LuMn₅Bi₆ (C2/m) by DFT (r2SCAN) => magnetic moment per atom 1.66 μ_B/atom
RbSm₂CuSe₄ (Cmcm) by DFT (PBE) (remark: 4f moments left out) => magnetic moment per atom 0.00 μ_B/atom
CaAl₂Si₂ (P3̄m1) by hybrid DFT (HSE06) => magnetic moment per atom 0.00 μ_B/atom
CoMn(SeO3)2 (P21/c) by r2SCAN+U => magnetic moment per atom 0.00 μ_B/atom